DFT results

[HSE06 on r²SCAN geometries] a-InGaZnO4 at a low density of 4.75 g/cm³, In atom (bonded to 4 O; to 5 O without the defect; 2.53 Å from the defect) at an O vacancy holding one H (charge +1; as H on metal; the missing O was bonded to 1 In, 1 Ga and 2 Zn; nearest metals Zn at 1.7 Å, Zn at 1.9 Å, Ga at 2.2 Å, In at 2.5 Å and Zn at 3.1 Å) (remark: such values missed their lab check, which had only other elements; a learned potential made the glass): ¹¹⁵In quadrupole coupling C_Q (eQV_zz/h) = 319 MHz
[LAK on r²SCAN geometries] amorphous 2:1:1 indium-gallium-zinc oxide, In atom (bonded to 6 O; 3.92 Å from the defect) at an O vacancy (charge 0; the missing O was bonded to 2 Ga and 1 Zn; nearest metals Zn at 1.5 Å, Ga at 1.6 Å, Ga at 2.3 Å, Ga at 2.5 Å and Ga at 3.4 Å) (remark: such values missed their lab check, which had only other elements; a learned potential made the glass): ¹¹⁵In quadrupole coupling C_Q (eQV_zz/h) = -171 MHz
[LAK on r²SCAN geometries] glassy In2O3, In atom (bonded to 5 O at 2.08 to 2.27 Å), defect-free, melt-quenched sample 4 (remark: such values missed their lab check, which had only other elements; a learned potential made the glass): ¹¹⁵In quadrupole coupling C_Q (eQV_zz/h) = -190 MHz
[LAK on r²SCAN geometries] amorphous 10:1:1 indium-gallium-zinc oxide, In atom (bonded to 6 O; 2.57 Å from the defect) at interstitial H (charge -1; as a hydroxyl; nearest metals In at 2.6 Å, Ga at 2.7 Å, In at 2.7 Å, In at 3.1 Å and Zn at 3.2 Å) (remark: such values missed their lab check, which had only other elements; a learned potential made the glass; metals trap two of the electrons, and in HSE06 such forms are almost never as stable as charge +1; includes a lasting rearrangement of the glass; the sign means little, as η is near 1): ¹¹⁵In quadrupole coupling C_Q (eQV_zz/h) = 148 MHz
[DFT-r2SCAN] amorphous oxide of In and Zn in the atomic ratio 2:1, In atom (bonded to 5 O; 3.38 Å from the defect) at an O vacancy (charge +2; the missing O was bonded to 3 In and 1 Zn; nearest metals Zn at 1.9 Å, In at 2.1 Å, In at 2.4 Å, In at 2.9 Å and In at 3.3 Å) (remark: such values missed their lab check, which had only other elements; a learned potential made the glass; includes a lasting rearrangement of the glass): ¹¹⁵In quadrupole coupling C_Q (eQV_zz/h) = -197 MHz, EFG asymmetry parameter η = 0.06
[DFT-r2SCAN] amorphous oxide of In and Zn in the atomic ratio 1:3, In atom (bonded to 5 O at 2.06 to 2.29 Å), defect-free, melt-quenched sample 3 (remark: such values missed their lab check, which had only other elements; a learned potential made the glass): ¹¹⁵In quadrupole coupling C_Q (eQV_zz/h) = -196 MHz, EFG asymmetry parameter η = 0.86
[r²SCAN with semicore states] amorphous 4:1:1 indium-gallium-zinc oxide, In atom (bonded to 5 O at 2.10 to 2.29 Å), defect-free, melt-quenched sample 4 (remark: such values missed their lab check, which had only other elements; a learned potential made the glass): ¹¹⁵In quadrupole coupling C_Q (eQV_zz/h) = 262 MHz
[HSE06 on r²SCAN geometries] amorphous In-Ga-Zn oxide (In:Ga:Zn = 2:2:1), In atom (bonded to 5 O; 3.11 Å from the defect) at interstitial H (charge +1; as a hydroxyl; nearest metals Ga at 2.3 Å, Zn at 2.5 Å, Zn at 2.9 Å, In at 3.0 Å and In at 3.1 Å) (remark: such values missed their lab check, which had only other elements; a learned potential made the glass; the sign means little, as η is near 1): ¹¹⁵In quadrupole coupling C_Q (eQV_zz/h) = -149 MHz
[r²SCAN with semicore states] amorphous 1:1:4 indium-gallium-zinc oxide, In atom (bonded to 5 O at 2.05 to 2.24 Å), defect-free, melt-quenched sample 1 (remark: such values missed their lab check, which had only other elements; a learned potential made the glass): ¹¹⁵In quadrupole coupling C_Q (eQV_zz/h) = 370 MHz
[DFT-r2SCAN] amorphous 3:1:2 indium-gallium-zinc oxide, In atom (bonded to 5 O; 2.92 Å from the defect) at an O vacancy (charge 0; the missing O was bonded to 3 In and 1 Zn; nearest metals Zn at 1.6 Å, In at 1.9 Å, In at 2.5 Å, In at 2.9 Å and In at 3.1 Å) (remark: such values missed their lab check, which had only other elements; a learned potential made the glass; it may ionize in a larger cell): ¹¹⁵In quadrupole coupling C_Q (eQV_zz/h) = 279 MHz, EFG asymmetry parameter η = 0.61
[HSE06 on r²SCAN geometries] amorphous In-Ga oxide (In:Ga = 1:1), In atom (bonded to 6 O; 3.23 Å from the defect) at an O vacancy holding one H (charge +1; as H on metal; the missing O was bonded to 1 In and 2 Ga; nearest metals Ga at 1.8 Å, In at 2.0 Å, Ga at 2.7 Å, Ga at 3.0 Å and In at 3.2 Å) (remark: such values missed their lab check, which had only other elements; a learned potential made the glass): ¹¹⁵In quadrupole coupling C_Q (eQV_zz/h) = 189 MHz
[LAK on r²SCAN geometries] amorphous oxide of In and Ga in the atomic ratio 2:1, In atom (bonded to 6 O; 3.97 Å from the defect) at interstitial H (charge +1; as a hydroxyl; nearest metals Ga at 2.4 Å, In at 2.7 Å, Ga at 2.8 Å, Ga at 3.0 Å and In at 3.2 Å) (remark: such values missed their lab check, which had only other elements; a learned potential made the glass): ¹¹⁵In quadrupole coupling C_Q (eQV_zz/h) = 305 MHz